Calculated properties

Co1 Ho1 Sn1 (space group Pnma); DFT (PBE); cell parameter a 7.237 Å; unit-cell parameter b 4.581 Å; lattice parameter c 7.302 Å
CrOBr, sheet; DFT (PBEsol); cell parameter a 3.257 Å; unit-cell parameter b 3.834 Å; average nearest-neighbor distance 2.128 Å; thickness between the outermost atoms 5.321 Å; minimum first-shell coordination distance d_min of Br 2.452 Å; maximum first-shell bond length around bromine 2.452 Å
tetragonal zirconium(IV) oxide, (001) biaxial strain, ε = -2%; DFT (PBE); cell parameter a 3.550 Å; lattice parameter c 5.332 Å; mass per unit volume 6.089 g cm⁻³; average nearest-neighbor distance 2.060 Å; minimum first-shell coordination distance d_min of Zr 2.060 Å; maximum first-shell bond length around zirconium 2.060 Å [experiment: unstrained ZrO2 (tetragonal, P42/nmc): a = 5.11 Å (face-centred fluorite-type cell), density 6.04 g/cm³ (ceramic)]
Ge2 Sc2 Te5 (space group P-3m1), (11-20) biaxial strain, ε = +0.5%; r2SCAN+rVV10; cell parameter a 4.184 Å; lattice parameter c 17.17 Å; mass per unit volume 5.590 g cm⁻³; average nearest-neighbor distance 2.910 Å; minimum first-shell coordination distance d_min of Sc 2.841 Å; maximum first-shell bond length around scandium 3.090 Å
N2 Ta1 V1 (space group P-6); DFT (PBEsol); cell parameter a 5.040 Å; lattice parameter c 5.633 Å; mass per unit volume 10.45 g cm⁻³; average nearest-neighbor distance 1.975 Å
Al3 Rh1 (space group P-6m2); DFT (PBEsol); cell parameter a 2.903 Å; lattice parameter c 8.303 Å; mass per unit volume 5.037 g cm⁻³; average nearest-neighbor distance 2.595 Å
C1 Hf2 N2 Zr1 (space group I4/mmm); DFT (PBEsol); cell parameter a 3.212 Å; lattice parameter c 13.72 Å; mass per unit volume 11.46 g cm⁻³; average nearest-neighbor distance 2.260 Å
Mg1 Te2 Zn1 (space group P-4m2), (001) biaxial strain, ε = +3%; DFT (PBEsol); cell parameter a 4.533 Å; lattice parameter c 6.088 Å; mass per unit volume 4.579 g cm⁻³; average nearest-neighbor distance 2.704 Å; minimum first-shell coordination distance d_min of Zn 2.676 Å; maximum first-shell bond length around zinc 2.676 Å
Au1 Br1 Cu1 I1 (space group Pmm2); DFT (PBEsol); cell parameter a 4.209 Å; unit-cell parameter b 4.261 Å; mass per unit volume 7.159 g cm⁻³; average nearest-neighbor distance 2.546 Å; minimum first-shell coordination distance d_min of Cu 2.465 Å; maximum first-shell bond length around copper 2.557 Å
Au1 In5 Ni2 Pd2 (space group Pm), (001) biaxial strain, ε = +1%; DFT (PBEsol); cell parameter a 5.435 Å; unit-cell parameter b 4.436 Å; lattice parameter c 7.615 Å; mass per unit volume 9.960 g cm⁻³; average nearest-neighbor distance 2.663 Å; minimum first-shell coordination distance d_min of Ni 2.608 Å
B1 Li1 Zn3 (space group P6/mmm), P = 12 GPa; DFT (PBE); cell parameter a 5.006 Å; lattice parameter c 5.602 Å; mass per unit volume 5.843 g cm⁻³; average nearest-neighbor distance 2.267 Å; minimum first-shell coordination distance d_min of Li 2.788 Å; maximum first-shell bond length around lithium 2.956 Å
Bi1 Br6 Cs2 Li1 (space group Fm-3m), uniaxial strain ∥ [111]: +0.5%; DFT (PBEsol); cell parameter a 11.06 Å; mass per unit volume 4.715 g cm⁻³; average nearest-neighbor distance 2.952 Å; minimum first-shell coordination distance d_min of Cs 3.904 Å; maximum first-shell bond length around cesium 3.922 Å; mean strain normal to the load axis -0.143 %